Calculated properties

PtPdGeSi [Pm], +2.4% uniaxial strain along [100] by PBEsol => V/N 15.5 Å³/atom
Ag2PtGa [F-43m] by r2SCAN => V/N 16.0 Å³/atom